DFT results

AgMo6S8 (R-3), r2SCAN structure
functional: LAK
ballistic-limit conductance per cross-sectional area, current crossing the (0001) plane: 0.248 ×10¹⁵ S/m²
ballistic-limit conductance per cross-sectional area, current crossing the (10-10) plane: 0.211 ×10¹⁵ S/m²
ballistic-limit conductance per cross-sectional area, current crossing the (11-20) plane: 0.211 ×10¹⁵ S/m²
ballistic-limit conductance per cross-sectional area, current crossing the (10-11) plane: 0.218 ×10¹⁵ S/m²

Hf4NiP (P4/mcc), r2SCAN structure
functional: PBEsol
ballistic-limit conductance per cross-sectional area, current crossing the (001) plane: 0.508 ×10¹⁵ S/m²
ballistic-limit conductance per cross-sectional area, current crossing the (100) plane: 0.368 ×10¹⁵ S/m²
ballistic-limit conductance per cross-sectional area, current crossing the (110) plane: 0.378 ×10¹⁵ S/m²
ballistic-limit conductance per cross-sectional area, current crossing the (101) plane: 0.474 ×10¹⁵ S/m²
ballistic-limit conductance per cross-sectional area, current crossing the (111) plane: 0.455 ×10¹⁵ S/m²

V3B4 (Immm)
functional: r²SCAN + SOC
remark: not checked against measurements
ballistic-limit conductance per cross-sectional area, current crossing the (111) plane: 0.802 ×10¹⁵ S/m²
⟨G/A⟩ in the ballistic limit, averaged over all plane normals: 0.798 ×10¹⁵ S/m²

ZrRuP (Pnma), r2SCAN structure, axes b < a < c
functional: PBEsol
ballistic-limit conductance per cross-sectional area, current crossing the (111) plane: 0.428 ×10¹⁵ S/m²

Y3Ni4B4C3 (I4/mmm), r2SCAN structure
functional: HSE06
ballistic-limit conductance per cross-sectional area, current crossing the (001) plane: 0.237 ×10¹⁵ S/m²
ballistic-limit conductance per cross-sectional area, current crossing the (100) plane: 0.391 ×10¹⁵ S/m²
ballistic-limit conductance per cross-sectional area, current crossing the (110) plane: 0.423 ×10¹⁵ S/m²
ballistic-limit conductance per cross-sectional area, current crossing the (101) plane: 0.389 ×10¹⁵ S/m²
ballistic-limit conductance per cross-sectional area, current crossing the (111) plane: 0.422 ×10¹⁵ S/m²

Mg2Cu (Fddd), with a the shortest axis and c the longest
functional: RPBE
remark: not checked against measurements
ballistic-limit conductance per cross-sectional area, current crossing the (111) plane: 0.586 ×10¹⁵ S/m²
⟨G/A⟩ in the ballistic limit, averaged over all plane normals: 0.562 ×10¹⁵ S/m²

HfReSi (P-62m), r2SCAN structure
functional: r²SCAN + SOC
ballistic-limit conductance per cross-sectional area, current crossing the (0001) plane: 0.306 ×10¹⁵ S/m²
ballistic-limit conductance per cross-sectional area, current crossing the (10-10) plane: 0.131 ×10¹⁵ S/m²
ballistic-limit conductance per cross-sectional area, current crossing the (11-20) plane: 0.135 ×10¹⁵ S/m²
ballistic-limit conductance per cross-sectional area, current crossing the (10-11) plane: 0.278 ×10¹⁵ S/m²

Li2AuGa (F-43m)
functional: LAK
remark: not checked against measurements
ballistic-limit conductance per cross-sectional area, current crossing the (001) plane: 0.852 ×10¹⁵ S/m²
ballistic-limit conductance per cross-sectional area, current crossing the (110) plane: 0.828 ×10¹⁵ S/m²
ballistic-limit conductance per cross-sectional area, current crossing the (111) plane: 0.843 ×10¹⁵ S/m²
⟨G/A⟩ in the ballistic limit, averaged over all plane normals: 0.840 ×10¹⁵ S/m²

lanthanum platinum borocarbide (I4/mmm), r2SCAN structure
functional: PBEsol
ballistic-limit conductance per cross-sectional area, current crossing the (001) plane: 0.637 ×10¹⁵ S/m²
ballistic-limit conductance per cross-sectional area, current crossing the (100) plane: 0.536 ×10¹⁵ S/m²
ballistic-limit conductance per cross-sectional area, current crossing the (110) plane: 0.557 ×10¹⁵ S/m²
ballistic-limit conductance per cross-sectional area, current crossing the (101) plane: 0.557 ×10¹⁵ S/m²
ballistic-limit conductance per cross-sectional area, current crossing the (111) plane: 0.572 ×10¹⁵ S/m²

perovskite Ti3AlN, r2SCAN structure
functional: LAK
remark: the lattice has imaginary phonons at 295 K in one or more functionals
ballistic-limit conductance per cross-sectional area, current crossing the (001) plane: 0.381 ×10¹⁵ S/m²
ballistic-limit conductance per cross-sectional area, current crossing the (110) plane: 0.369 ×10¹⁵ S/m²
ballistic-limit conductance per cross-sectional area, current crossing the (111) plane: 0.374 ×10¹⁵ S/m²

Ni5Al3 (Cmmm), with the a axis shorter than b
functional: LAK
remark: not checked against measurements
ballistic-limit conductance per cross-sectional area, current crossing the (001) plane: 0.634 ×10¹⁵ S/m²
ballistic-limit conductance per cross-sectional area, current crossing the (100) plane: 0.678 ×10¹⁵ S/m²
ballistic-limit conductance per cross-sectional area, current crossing the (010) plane: 0.423 ×10¹⁵ S/m²
ballistic-limit conductance per cross-sectional area, current crossing the (110) plane: 0.579 ×10¹⁵ S/m²
ballistic-limit conductance per cross-sectional area, current crossing the (101) plane: 0.633 ×10¹⁵ S/m²
ballistic-limit conductance per cross-sectional area, current crossing the (011) plane: 0.604 ×10¹⁵ S/m²

hafnium lead carbide MAX phase
functional: HSE06
remark: not checked against measurements
ballistic-limit conductance per cross-sectional area, current crossing the (0001) plane: 0.262 ×10¹⁵ S/m²
ballistic-limit conductance per cross-sectional area, current crossing the (10-10) plane: 0.664 ×10¹⁵ S/m²
ballistic-limit conductance per cross-sectional area, current crossing the (11-20) plane: 0.668 ×10¹⁵ S/m²
ballistic-limit conductance per cross-sectional area, current crossing the (10-11) plane: 0.657 ×10¹⁵ S/m²
⟨G/A⟩ in the ballistic limit, averaged over all plane normals: 0.566 ×10¹⁵ S/m²

ScNi2In (Fm-3m)
functional: LAK
remark: not checked against measurements
ballistic-limit conductance per cross-sectional area, current crossing the (001) plane: 0.719 ×10¹⁵ S/m²
ballistic-limit conductance per cross-sectional area, current crossing the (110) plane: 0.814 ×10¹⁵ S/m²
ballistic-limit conductance per cross-sectional area, current crossing the (111) plane: 0.878 ×10¹⁵ S/m²
⟨G/A⟩ in the ballistic limit, averaged over all plane normals: 0.810 ×10¹⁵ S/m²

hcp rhenium (P63/mmc)
functional: RPBE
remark: not checked against measurements; the lattice has imaginary phonons at 295 K in one or more functionals
ballistic-limit conductance per cross-sectional area, current crossing the (0001) plane: 1.49 ×10¹⁵ S/m²
ballistic-limit conductance per cross-sectional area, current crossing the (10-10) plane: 1.10 ×10¹⁵ S/m²
ballistic-limit conductance per cross-sectional area, current crossing the (11-20) plane: 1.10 ×10¹⁵ S/m²
ballistic-limit conductance per cross-sectional area, current crossing the (10-11) plane: 1.20 ×10¹⁵ S/m²
⟨G/A⟩ in the ballistic limit, averaged over all plane normals: 1.23 ×10¹⁵ S/m²

cubic Laves phase NaPt2, r2SCAN structure
functional: HSE06
ballistic-limit conductance per cross-sectional area, current crossing the (001) plane: 0.573 ×10¹⁵ S/m²
ballistic-limit conductance per cross-sectional area, current crossing the (110) plane: 0.572 ×10¹⁵ S/m²
ballistic-limit conductance per cross-sectional area, current crossing the (111) plane: 0.526 ×10¹⁵ S/m²

Zr3As2 (Pnma), r2SCAN structure, axes b < c < a
functional: LAK
ballistic-limit conductance per cross-sectional area, current crossing the (111) plane: 0.219 ×10¹⁵ S/m²